formula, system, functional, remark, base-10 logarithm of the WC(0001)-to-SiO2 uptake rate ratio at 250 °C, base-10 logarithm of the WC(0001)-to-SiO2 uptake rate ratio at 400 °C, base-10 logarithm of the WC(0001)-to-SiO2 uptake rate ratio at 550 °C
"bare WC(0001), ending in W versus amorphous SiO2 with 4.1 OH per nm²", "initial uptake of MoCl5 after the inhibitor aniline (100 Pa; a full layer wherever it stays), precursor at 10 Pa", transition-state theory on r2SCAN+rVV10 (no better than guessing on published processes), "this method missed its lab check on sticking probabilities; first steps on ideal surfaces, not a film's selectivity; one patch of a glass that a learned potential made; the slab has a lower form; this approach missed its lab check on selectivity; uptake on SiO2 may be too low; uptake on WC(0001) is rough", 1, 1.8, 2.2